bare tungsten(110), reaction [C8H18O3P]H* + MoCl5 → [C8H18O3P]MoCl4* + HCl at a full inhibitor layer of octylphosphonic acid (bound by OctPO3H2 → PC8H18O3* + ½ H2; 5.4 per nm²), 1.48 nm² supercell, gas pressure 10 Pa by transition-state theory on r²SCAN+rVV10 (remark: not checked against measurements; each molecule is taken to wait as the bound ion; from a constrained structure, not a true saddle; the adsorbed precursor is ionized, so this holds only at about one per cell; the final products' energy is unknown; with estimated vibrations) => log10 of the net rate per site in s⁻¹ at 250 °C, ignoring competing reactions -19.0, log10 of the net rate per site in s⁻¹ at 400 °C, ignoring competing reactions -13.4, log10 of the net rate per site in s⁻¹ at 550 °C, ignoring competing reactions -11.2
amorphous SiO2 with 4.1 OH per nm², reaction O-[C3H9Si]* + Ru(acac)3 → O-Ru(acac)2* + [C3H9Si]acac (Ru(acac)3 = tris(acetylacetonato)ruthenium) at a full inhibitor layer of (dimethylamino)trimethylsilane (bound by SiMe3(NMe2) + H* → SiC3H9* + C2H7N; 2.8 per nm²), less one molecule per cell,, 1.45 nm² cell, gas at 10 Pa by transition-state theory on r²SCAN+rVV10 (remark: not checked against measurements; a higher saddle may lie on the way; crowded by its periodic images; one patch of a glass that a learned potential made; the slab has a lower form; with estimated vibrations) => log10 of the net rate per site in s⁻¹ at 150 °C, ignoring competing reactions -35.2, log10 of the net rate per site in s⁻¹ at 250 °C, ignoring competing reactions -29.3, log10 of the net rate per site in s⁻¹ at 350 °C, ignoring competing reactions -25.3
amorphous HfO2 with 6.7 OH per nm², carrying the product of O-H* + MoOF4 → O-MoOF3* + HF, reaction MoOF3* + H2 → MoHF3(OH)*, 1.19 nm² supercell, gas pressure 10 Pa by transition-state theory on rev-vdW-DF2//r²SCAN+rVV10 (remark: not checked against measurements; one patch of a glass that a learned potential made; the precursor's own reaction is doubtful; the product can fall back, so it assumes a further step that takes 1 s; with estimated vibrations) => log10 of the net rate per site in s⁻¹ at 150 °C, ignoring competing reactions -19.8, log10 of the net rate per site in s⁻¹ at 250 °C, ignoring competing reactions -18.0, log10 of the net rate per site in s⁻¹ at 350 °C, ignoring competing reactions -16.7, log10 of the net rate per site in s⁻¹ at 450 °C, ignoring competing reactions -15.8
clean (100)-oriented TiN surface, reaction Mo(cht)(CO)3 → C10H7MoO3* + H* (by C-H scission, on the surface's metal atoms; Mo(cht)(CO)3 = tricarbonyl(cycloheptatriene)molybdenum) at a full inhibitor layer of pyridine (bound by pyridine → C5H4N* + ½ H2; 4.5 per nm²), 1.78 nm² supercell, gas pressure 10 Pa by transition-state theory on rev-vdW-DF2//r²SCAN+rVV10 (remark: not checked against measurements; a higher saddle may lie on the way; its electronic state is in doubt; other bonds change too; with estimated vibrations) => log10 of the net rate per site in s⁻¹ at 150 °C, ignoring competing reactions -35.7, log10 of the net rate per site in s⁻¹ at 250 °C, ignoring competing reactions -29.5, log10 of the net rate per site in s⁻¹ at 350 °C, ignoring competing reactions -25.3
Si(110) at 1 ML H coverage (one H on every top-layer Si), reaction Si-H* + RuO4 → Si-(RuO4·H)*, 1.25 nm² supercell, gas pressure 10 Pa by transition-state theory on optB88-vdW//r²SCAN+rVV10 (remark: r2SCAN+rVV10 missed its lab check on sticking probabilities; a lower path may exist; a lower, reacted state exists; an electron probably moves on adsorption) => log10 of the net rate per site in s⁻¹ at 150 °C, ignoring competing reactions 3.6, log10 of the net rate per site in s⁻¹ at 250 °C, ignoring competing reactions 3.2, log10 of the net rate per site in s⁻¹ at 350 °C, ignoring competing reactions 2.9, log10 of the net rate per site in s⁻¹ at 450 °C, ignoring competing reactions 2.6
amorphous MoO3 with 4.1 OH per nm² (a model of molybdenum's native oxide), carrying the product of Ru(cymene)(chd) → Ru(cymene)* + chd, reaction Ru(cymene)* + H2 → RuH(cymene)* + H* (with that H on an atom that held the fragment), 1.46 nm² cell, gas at 10 Pa by transition-state theory on optB88-vdW//r²SCAN+rVV10 (remark: not checked against measurements; a lower path may exist; from a constrained structure, not a true saddle; includes a rearrangement of the surface; one patch of a glass that a learned potential made; the precursor's own reaction is doubtful; the product can fall back, so it assumes a further step that takes 1 s; with estimated vibrations) => log10 of the net rate per site in s⁻¹ at 150 °C, ignoring competing reactions -10.7, log10 of the net rate per site in s⁻¹ at 250 °C, ignoring competing reactions -10.6, log10 of the net rate per site in s⁻¹ at 350 °C, ignoring competing reactions -10.5, log10 of the net rate per site in s⁻¹ at 450 °C, ignoring competing reactions -10.4
bare Cu(111), reaction Ru(C6H6)(chd) → C12H13Ru* + H* (by C-H scission; Ru(C6H6)(chd) = (benzene)(1,3-cyclohexadiene)ruthenium) at a full inhibitor layer of butanethiol (bound by BuSH → C4H9S* + ½ H2; 6.1 per nm²), less one molecule per cell,, 1.48 nm² cell, gas at 10 Pa by transition-state theory on optB88-vdW//r²SCAN+rVV10 (remark: not checked against measurements; assumes that the H is carried off; with estimated vibrations) => log10 of the net rate per site in s⁻¹ at 150 °C, ignoring competing reactions -25.6, log10 of the net rate per site in s⁻¹ at 250 °C, ignoring competing reactions -20.9, log10 of the net rate per site in s⁻¹ at 350 °C, ignoring competing reactions -17.6
disordered RuO2 adlayer on Ru(0001) with surface OH coverage of 3.8 per nm² (model of native RuOx on Ru), reaction RuCpEt(CO)2 → RuC7H5O2* + C2H5* (RuCpEt(CO)2 = dicarbonyl(cyclopentadienyl)(ethyl)ruthenium), 1.57 nm² supercell, gas pressure 10 Pa by transition-state theory on optB88-vdW//r²SCAN+rVV10 (remark: r2SCAN+rVV10 missed its lab check on sticking probabilities; its electronic state is in doubt; one patch of a glass that a learned potential made) => log10 of the net rate per site in s⁻¹ at 150 °C, ignoring competing reactions -2.5, log10 of the net rate per site in s⁻¹ at 250 °C, ignoring competing reactions -2.0, log10 of the net rate per site in s⁻¹ at 350 °C, ignoring competing reactions -1.6, log10 of the net rate per site in s⁻¹ at 450 °C, ignoring competing reactions -2.4
clean TiSi2(001) with the C54 structure, reaction MoO2Cl2 → MoO2Cl* + Cl* at a full inhibitor layer of butylphosphonic acid (bound by BuPO3H2 → PC4H10O3* + H*; 3.8 per nm²), less one molecule per cell,, 1.57 nm² supercell, gas pressure 10 Pa by transition-state theory on r²SCAN+rVV10 (remark: not checked against measurements; from a constrained structure, not a true saddle; no saddle was found; the slab has a lower form; with estimated vibrations) => log10 of the net rate per site in s⁻¹ at 250 °C, ignoring competing reactions 4.2, log10 of the net rate per site in s⁻¹ at 400 °C, ignoring competing reactions 4.2, log10 of the net rate per site in s⁻¹ at 550 °C, ignoring competing reactions 4.1
bare cobalt(0001), reaction [C4H9O3P]H* + MoO2Cl2 → [C4H9O3P]MoOCl2(OH)* at a full inhibitor layer of butylphosphonic acid (bound by BuPO3H2 → PC4H10O3* + ½ H2; 5.4 per nm²), less one molecule per cell,, 1.47 nm² supercell, gas pressure 10 Pa by transition-state theory on r²SCAN+rVV10 (remark: not checked against measurements; from a constrained structure, not a true saddle; the product can fall back, so it assumes a further step that takes 1 s; the top may be a constrained point on the way into the layer; with estimated vibrations) => log10 of the net rate per site in s⁻¹ at 250 °C, ignoring competing reactions -1.2, log10 of the net rate per site in s⁻¹ at 400 °C, ignoring competing reactions -2.7, log10 of the net rate per site in s⁻¹ at 550 °C, ignoring competing reactions -4.6
a-WO3 with 4.1 OH/nm² (W native oxide model), reaction O-H* + Mo(NMe2)4 → O-Mo(NMe2)3* + HNMe2 (Mo(NMe2)4 = tetrakis(dimethylamido)molybdenum), 1.46 nm² supercell, gas pressure 10 Pa by transition-state theory on HSE06-D3(BJ)//r²SCAN+rVV10 (remark: r2SCAN+rVV10 missed its lab check on sticking probabilities; a lower path may exist; its electronic state is in doubt; one patch of a glass that a learned potential made) => log10 of the net rate per site in s⁻¹ at 150 °C, ignoring competing reactions 4.2, log10 of the net rate per site in s⁻¹ at 250 °C, ignoring competing reactions 4.1, log10 of the net rate per site in s⁻¹ at 350 °C, ignoring competing reactions 4.1, log10 of the net rate per site in s⁻¹ at 450 °C, ignoring competing reactions 4.1
bare ruthenium(0001), reaction [C4H9S]* + RuCpEt(CO)2 → [C4H9S]Ru(C5H5)Et(CO)* + CO (RuCpEt(CO)2 = dicarbonyl(cyclopentadienyl)(ethyl)ruthenium) at a full inhibitor layer of butanethiol (bound by BuSH → C4H9S* + ½ H2; 5.7 per nm²), less one molecule per cell,, 1.57 nm² supercell, gas pressure 10 Pa by transition-state theory on r²SCAN+rVV10 (remark: not checked against measurements; from a constrained structure, not a true saddle; the final products' energy is unknown; with estimated vibrations) => log10 of the net rate per site in s⁻¹ at 150 °C, ignoring competing reactions -27.3, log10 of the net rate per site in s⁻¹ at 250 °C, ignoring competing reactions -22.7, log10 of the net rate per site in s⁻¹ at 350 °C, ignoring competing reactions -19.5
hydroxylated rutile SnO2(110), with 4.7 terminal OH and 4.7 bridging OH per nm², reaction O-[C3H9Si]* + MoO2Cl2 → O-MoO2Cl* + [C3H9Si]Cl at a full inhibitor layer of (dimethylamino)trimethylsilane (bound by SiMe3(NMe2) + H* → SiC3H9* + C2H7N; 2.3 per nm²), 1.29 nm² supercell, gas pressure 10 Pa by transition-state theory on r²SCAN+rVV10 (remark: not checked against measurements; an unconfirmed saddle; sensitive to the slab's thickness; with estimated vibrations) => log10 of the net rate per site in s⁻¹ at 250 °C, ignoring competing reactions -17.5, log10 of the net rate per site in s⁻¹ at 400 °C, ignoring competing reactions -13.7, log10 of the net rate per site in s⁻¹ at 550 °C, ignoring competing reactions -11.2
amorphous Si3N4 with 4.3 NH2 and 4.3 NH per nm², reaction [C7H5O2]* + Hf(NMe2)4 → NMe2* + [C7H5O2]Hf(NMe2)3 (Hf(NMe2)4 = tetrakis(dimethylamido)hafnium) at a full inhibitor layer of benzoic acid (bound by PhCOOH + NH2* → C7H5O2* + NH3; 4.3 per nm²), less one molecule per cell,, 1.16 nm² cell, gas at 10 Pa by transition-state theory on ωB97M-V//r²SCAN+rVV10 (remark: not checked against measurements; from a constrained structure, not a true saddle; its edge-sharing tetrahedra may be unusually reactive; one patch of a glass that a learned potential made; the final products' energy is unknown; the slab has a lower form; with estimated vibrations) => log10 of the net rate per site in s⁻¹ at 150 °C, ignoring competing reactions -45.2, log10 of the net rate per site in s⁻¹ at 250 °C, ignoring competing reactions -37.9, log10 of the net rate per site in s⁻¹ at 350 °C, ignoring competing reactions -32.9
Mo(110) surface covered by half a monolayer of oxygen on triply coordinated sites in a (2×1) pattern, reaction Hf(NMe2)4 → HfC6H18N3* + C2H6N* (Hf(NMe2)4 = tetrakis(dimethylamido)hafnium) at a full inhibitor layer of butanethiol (bound by BuSH → C4H9S* + ½ H2; 5.0 per nm²), 1.82 nm² supercell, gas pressure 10 Pa by transition-state theory on r²SCAN+rVV10 (remark: not checked against measurements; from a constrained structure, not a true saddle; the final products' energy is unknown; the inhibitors move aside, over an unknown barrier; with estimated vibrations) => log10 of the net rate per site in s⁻¹ at 150 °C, ignoring competing reactions -72.1, log10 of the net rate per site in s⁻¹ at 250 °C, ignoring competing reactions -59.8, log10 of the net rate per site in s⁻¹ at 350 °C, ignoring competing reactions -51.4
non-crystalline Al2O3 with 7.2 surface OH groups per square nanometer, reaction O-H* + WCl5 → O-WCl4* + HCl at a full inhibitor layer of acetylacetone (enol) (bound by Hacac + OH* → C5H7O2* + H2O; 3.6 per nm²), less one molecule per cell,, 1.11 nm² supercell, gas pressure 10 Pa by transition-state theory on optB88-vdW//r²SCAN+rVV10 (remark: not checked against measurements; a product has no bond to the surface, and might desorb; a surface atom is drawn up, over an unknown barrier; from a constrained structure, not a true saddle; one patch of a glass that a learned potential made; the slab has a lower form; the top may be a constrained point on the way into the layer; with estimated vibrations) => log10 of the net rate per site in s⁻¹ at 250 °C, ignoring competing reactions 4.1, log10 of the net rate per site in s⁻¹ at 400 °C, ignoring competing reactions 3.9, log10 of the net rate per site in s⁻¹ at 550 °C, ignoring competing reactions 3.3
bare CoSi2(111), ending in a Si-Co-Si trilayer, reaction Hf(NMe2)4 → Hf(NMe2)3* + NMe2* (Hf(NMe2)4 = tetrakis(dimethylamido)hafnium) at a full inhibitor layer of aniline (bound by aniline → C6H6N* + H*; 3.6 per nm²), 1.10 nm² cell, gas at 10 Pa by transition-state theory on rev-vdW-DF2//r²SCAN+rVV10 (remark: not checked against measurements; a surface atom is drawn up, over an unknown barrier; from a constrained structure, not a true saddle; the final products' energy is unknown; with estimated vibrations) => log10 of the net rate per site in s⁻¹ at 150 °C, ignoring competing reactions -47.1, log10 of the net rate per site in s⁻¹ at 250 °C, ignoring competing reactions -39.6, log10 of the net rate per site in s⁻¹ at 350 °C, ignoring competing reactions -34.5
hydroxylated wurtzite ZnO(0001), with 5.6 bridging OH per nm², reaction [C6H5N]H* + Ru(EtCp)2 → [C6H5N]Ru(EtCp)* + EtCpH (Ru(EtCp)2 = bis(ethylcyclopentadienyl)ruthenium) at a full inhibitor layer of aniline (bound by aniline + OH* → C6H6N* + H2O; 4.9 per nm²), less one molecule per cell,, 1.44 nm² cell, gas at 10 Pa by transition-state theory on rev-vdW-DF2//r²SCAN+rVV10 (remark: not checked against measurements; from a constrained structure, not a true saddle; the final products' energy is unknown; the polar slab has an unscreened field; with estimated vibrations) => log10 of the net rate per site in s⁻¹ at 150 °C, ignoring competing reactions -69.3, log10 of the net rate per site in s⁻¹ at 250 °C, ignoring competing reactions -56.2, log10 of the net rate per site in s⁻¹ at 350 °C, ignoring competing reactions -47.3
bare platinum(111), reaction C4H10O3P* → C4H9O3P + H* at a full inhibitor layer of butylphosphonic acid (bound by BuPO3H2 → PC4H10O3* + ½ H2; 4.8 per nm²), surface cell area 1.67 nm² by transition-state theory on optB88-vdW//r²SCAN+rVV10 (remark: r2SCAN+rVV10 missed its lab check on layers' densities and losses; faster ways of decomposing weren't searched; other bonds change too; the reference surface relaxed to a lower form) => log10 of the net rate per site in s⁻¹ at 150 °C, ignoring competing reactions -15.2, log10 of the net rate per site in s⁻¹ at 250 °C, ignoring competing reactions -8.2, log10 of the net rate per site in s⁻¹ at 350 °C, ignoring competing reactions -3.4, log10 of the net rate per site in s⁻¹ at 450 °C, ignoring competing reactions 0.0
hydroxylated monoclinic ZrO2(-111), with 4.5 bridging OH per nm², carrying the product of O-H* + Ru(dmpd)2 → O-Ru(dmpd)* + Hdmpd, reaction Ru(dmpd)* + H2 → RuH* + Hdmpd, 1.33 nm² cell, gas at 10 Pa by transition-state theory on optB88-vdW//r²SCAN+rVV10 (remark: not checked against measurements; a structure isn't fully relaxed; includes a rearrangement of the surface; the precursor's own reaction is doubtful; the product can fall back, so it assumes a further step that takes 1 s; with estimated vibrations) => log10 of the net rate per site in s⁻¹ at 150 °C, ignoring competing reactions -13.8, log10 of the net rate per site in s⁻¹ at 250 °C, ignoring competing reactions -13.3, log10 of the net rate per site in s⁻¹ at 350 °C, ignoring competing reactions -12.9, log10 of the net rate per site in s⁻¹ at 450 °C, ignoring competing reactions -12.7